Crystal  Symmetry  System  Functional  Result
As2Sb2Se2STe3  P-1  -  PET-OMat-S+D3(BJ) (machine-learned potential)  volume 26 Å³ per atom
orthorhombic WMoSe₄  Pmmn, No. 59  Se_Mo (q = 0) defect, 24-atom supercell  r²SCAN+D3(BJ)  mean outward shift of the defect site's first shell of neighbours 0.098 Å; largest shift of a host atom 0.162 Å